Crystal	Symmetry	Case	Theory	Remark	Result
InGaWO6	P-31c	-1.5% uniaxial strain along [0001], other dimensions held	PBEsol	-	energy relative to the unstrained structure 1.973 meV/atom; stress along the uniaxial loading direction (positive for tension) -3.194 GPa
orthorhombic As5In6P	C222, no. 21	+2% biaxial strain in the (100) plane	SOGGA11	-	energy relative to the unstrained structure 3.360 meV/atom; average in-plane stress (tensile positive) 0.979 GPa
monoclinic AlCuPt2W2	P21/m, no. 11	-2% biaxial strain in the (001) plane	PET-OMAD-S (machine-learned potential)	-	energy relative to the unstrained structure 12.20 meV/atom; average in-plane stress (tensile positive) -7.216 GPa
trigonal Ga2In2PSb3	P3m1, no. 156	-1.6% biaxial strain in the (0001) plane	SevenNet-0 (machine-learned potential)	-	energy relative to the unstrained structure 2.899 meV/atom; average in-plane stress (tensile positive) -0.963 GPa
triclinic Ga2MgSSe3	P1, no. 1	+2% uniaxial strain along [001]	PBEsol+D3	-	energy relative to the unstrained structure 1.609 meV/atom; stress along the uniaxial loading direction (positive for tension) 1.098 GPa
monoclinic C3Si7	Cm, no. 8	+2.4% biaxial strain in the (001) plane	MEAM (force field)	-	energy relative to the unstrained structure 12.50 meV/atom; average in-plane stress (tensile positive) 5.781 GPa
rhombohedral GaS	R-3m, no. 166	-1.2% uniaxial strain along [11-20]	LDA	-	energy relative to the unstrained structure 1.057 meV/atom; stress along the uniaxial loading direction (positive for tension) -1.297 GPa; hole effective mass m_h* harmonically averaged over directions 0.363 m0
orthorhombic N2Sc4Te3	Pnma, no. 62	+3% uniaxial strain along [100]	PBEsol	-	energy relative to the unstrained structure 4.782 meV/atom; stress along the uniaxial loading direction (positive for tension) 2.319 GPa
hexagonal CrSi2	-	-1% uniaxial strain along [11-20]	r2SCAN	-	energy relative to the unstrained structure 1.562 meV/atom; stress along the uniaxial loading direction (positive for tension) -4.365 GPa
alpha-BeO	-	+1.8% shear strain between [11-20] and [1-100]	Tersoff (force field)	-	energy relative to the unstrained structure 1.376 meV/atom; shear stress τ 3.371 GPa
α-O3SiSr	-	-1.5% biaxial strain in the (010) plane, other dimensions held	MACE-MPA-0 (machine-learned potential)	-	energy relative to the unstrained structure 4.115 meV/atom; average in-plane stress (tensile positive) -2.936 GPa
cubic Fe4ReV	F-43m, no. 216	-2% biaxial strain in the (001) plane	MACE-MPA-0 (machine-learned potential)	-	energy relative to the unstrained structure 12.00 meV/atom; average in-plane stress (tensile positive) -8.345 GPa
trigonal ordered MoS0.5Se1.5	P3m1, no. 156	-3% biaxial strain in the (0001) plane	r2SCAN+D3(BJ)	-	energy relative to the unstrained structure 29.15 meV/atom; average in-plane stress (tensile positive) -8.078 GPa
rhombohedral B2Ga5InP8	R3m, no. 160	+0.8% uniaxial strain along [0001]	PBEsol	-	energy relative to the unstrained structure 0.636 meV/atom; stress along the uniaxial loading direction (positive for tension) 1.540 GPa
tetragonal CoNi5	P4/mmm, no. 123	+0.5% biaxial strain in the (001) plane	MEAM (force field)	-	energy relative to the unstrained structure 0.419 meV/atom; average in-plane stress (tensile positive) 1.226 GPa
tetragonal AuNb	P4/mmm, no. 123	+2% biaxial strain in the (001) plane, other dimensions held	PET-OMat-S (machine-learned potential)	-	energy relative to the unstrained structure 16.53 meV/atom; average in-plane stress (tensile positive) 7.328 GPa
tetragonal CdPb3SSe3	P4mm, no. 99	+0.5% biaxial strain in the (001) plane	WC	-	energy relative to the unstrained structure 0.633 meV/atom; average in-plane stress (tensile positive) 0.735 GPa
cubic Ba2O6UZn	Fm-3m, no. 225	+4.5% biaxial strain in the (001) plane	r2SCAN+rVV10	-	energy relative to the unstrained structure 26.52 meV/atom; average in-plane stress (tensile positive) 5.835 GPa
tetragonal BaCu2O2	I41/amd, no. 141	+3% uniaxial strain along [001]	PBEsol	-	energy relative to the unstrained structure 4.219 meV/atom; stress along the uniaxial loading direction (positive for tension) 2.856 GPa
Ge4Si7C	P3m1	+1.5% biaxial strain in the (0001) plane, other dimensions held	LDA	-	energy relative to the unstrained structure 5.813 meV/atom; average in-plane stress (tensile positive) 3.209 GPa
cubic Rh7Ti	Fm-3m, no. 225	+1% biaxial strain in the (110) plane	HSE06	-	energy relative to the unstrained structure 4.627 meV/atom; average in-plane stress (tensile positive) 5.343 GPa
Pb2ZrSnO6	Pmm2	+2% biaxial strain in the (001) plane, other dimensions held	SevenNet-l3i5+D3(BJ) (machine-learned potential)	-	energy relative to the unstrained structure 11.05 meV/atom; average in-plane stress (tensile positive) 5.864 GPa
hexagonal Cu4PdSr	P-6m2, no. 187	-1.5% biaxial strain in the (0001) plane	N12	-	energy relative to the unstrained structure 3.622 meV/atom; average in-plane stress (tensile positive) -2.437 GPa
tetragonal Al3Co3NbTa	P4mm, no. 99	+2% biaxial strain in the (001) plane	r2SCAN	-	energy relative to the unstrained structure 6.208 meV/atom; average in-plane stress (tensile positive) 3.806 GPa
monoclinic Al5Ni3	C2/m, no. 12	-1.5% biaxial strain in the (001) plane	EAM (force field)	-	energy relative to the unstrained structure 4.406 meV/atom; average in-plane stress (tensile positive) -3.693 GPa
TiMoN	I41md	-1% uniaxial strain along [110]	PET-OMat-S (machine-learned potential)	-	energy relative to the unstrained structure 0.685 meV/atom; stress along the uniaxial loading direction (positive for tension) -1.734 GPa
Ge2Ga2Te5	P-3m1	+1% biaxial strain in the (0001) plane, other dimensions held	rev-vdW-DF2	doubtful	energy relative to the unstrained structure 1.533 meV/atom
orthorhombic Co6RhRu	Pmm2, no. 25	+2% biaxial strain in the (001) plane	PBEsol	doubtful	energy relative to the unstrained structure 11.97 meV/atom
Cd3Dy	I4/mmm	+2.4% uniaxial strain along [110], other dimensions held	SevenNet-l3i5 (machine-learned potential)	doubtful	energy relative to the unstrained structure 2.422 meV/atom; stress along the uniaxial loading direction (positive for tension) 1.357 GPa
tetragonal Br3CsPb	P4/mbm, no. 127	-2% uniaxial strain along [100]	r2SCAN	-	energy relative to the unstrained structure 0.793 meV/atom; stress along the uniaxial loading direction (positive for tension) -0.289 GPa
trigonal Ga5La3O14Sn	P321, no. 150	-1% biaxial strain in the (0001) plane	PET-OMAD-S (machine-learned potential)	-	energy relative to the unstrained structure 1.645 meV/atom; average in-plane stress (tensile positive) -1.958 GPa
Ga5AsSb4	I-4	+0.75% biaxial strain in the (110) plane	PBEsol	-	energy relative to the unstrained structure 0.782 meV/atom; average in-plane stress (tensile positive) 0.698 GPa